First-principles data

[r²SCAN+rVV10] one NH3 molecule on a free-standing h-BN sheet one atomic layer thick with a hole made by removing 16 atoms in four pyrene-fused rings, its 10 edge atoms each bearing a single H, the relaxed defect's two sides differ, and one is called the upper, in its physisorption well on the way out below: height of its centre of mass above the sheet's mid-plane = -0.23 Å, in-plane distance from the molecule's centre of mass to the defect centre = 1.05 Å, acute angle between the line from the molecule's N to the mean of its H and the sheet's normal = 87 degrees, Bader charge q of the molecule = 0.02 e, nearest N–H distance (N in the molecule, H in the sheet) = 2.42 Å, shortest H···H contact distance, guest molecule to sheet = 2.42 Å
[r²SCAN+rVV10] single H2 molecule on suspended 1H-MoTe2 monolayer with one upper-face Te vacancy (V_Te), dissociative adsorption, chemisorbed (remark: one such state, which may not be the lowest): height of its centre of mass above the sheet's mid-plane = 1.00 Å, in-plane distance from the molecule's centre of mass to the defect centre = 0.28 Å, Bader charge of the molecule's atoms together = -0.70 e, nearest H–Mo distance (H in the molecule, Mo in the sheet) = 1.79 Å, H-H distance between the molecule's formerly bonded atoms = 1.864 Å, maximum displacement of the membrane atoms = 0.23 Å